When tetracalcium phosphate (Ca4O(PO4)2) is calculated with r2SCAN (remark: signs depend on the cell's orientation), the linear electrooptic coefficient r41 (electronic only) is 0.04 pm/V, the linear electrooptic coefficient r22 (electronic only) is -0.02 pm/V, the linear electrooptic coefficient r43 (electronic only) is 0.01 pm/V, the linear electrooptic coefficient r61 (electronic only) is 0.04 pm/V, the linear electrooptic coefficient r12 (electronic only) is 0.04 pm/V and the linear electrooptic coefficient r63 (electronic only) is 0.04 pm/V. When PdNiSi2 (P21/m) is calculated with r2SCAN, the u_rms(Si) along a at 298 K is 0.075 angstrom, the root mean square displacement (RMSD) of Si along the crystallographic b axis at 298 K is 0.074 angstrom and the r.m.s. amplitude of thermal vibration of Si along the c-axis at T = 298 K is 0.075 angstrom. We ran r2SCAN on Nb4BaO6 (P4/mmm) (at T = 600 K) and found that its 50% thermal conductivity accumulation frequency is 133 cm⁻¹ and its 90% thermal conductivity accumulation frequency is 372 cm⁻¹. When PbVO3 (P4mm) (at 300 K) is calculated with r2SCAN+U, the phonon thermal conductivity in the a direction inside one 100 nm grain is 7.5 W/m-K, the single-grain lattice thermal conductivity κl (b axis, 100 nm grain) is 7.5 W/m-K and the κL along c in a single 100 nm grain is 3.9 W/m-K.